Simulation summary

[r2SCAN] C6 Cl6 Cs1 Ge3 Hf6 Ta6 in P-62m, #189: volume per atom = 18.4 Å^3/atom
[r2SCAN+rVV10] TiSi2N4 in P-3m1: volume per atom = 10.2 Å^3/atom
[r2SCAN] Bi1 La1 O2 Se1 in Amm2, #38: volume per atom = 20.1 Å^3/atom
[r2SCAN] LiHgSi3B3O12 in P-1: volume per atom = 10.8 Å^3/atom
[HSE06+D3] Ag1 Cu1 Ge1 S4 Sr1 in I-4, #82: volume per atom = 20.4 Å^3/atom
[r2SCAN+U] As1 Nb7 O32 V8 in P1, #1: volume per atom = 10.7 Å^3/atom
[r2SCAN] As2 O9 Si3 in I-43m, #217: volume per atom = 12.9 Å^3/atom
[r2SCAN+rVV10] Cs3AuI2 in Amm2: volume per atom = 46.1 Å^3/atom